- monoclinic AlGa2In2N5 in Cm, monoclinic, As-on-N substitution (As_N) (next to 2 Ga and 2 In), 1 out of 25: PBEsol substitution energy 2.5 eV
- orthorhombic Au4Si in C222_1, orthorhombic: MACE-MPA-0 (machine-learned potential) (remark: doubtful) formation energy from the elements 0.0 eV/atom
- IrCuZn6 in Pmm2, Ni substituting for Cu, 1 in 4: HSE06 DOS near E_F (about ±0.4 eV) 0.236 states/eV per atom
- monoclinic AuCaZn3 in C2/c, monoclinic, In-on-Au substitution (In_Au), 1 out of 6: LDA (remark: doubtful: it includes the strain energy of another functional's geometry) substitution energy 0.8 eV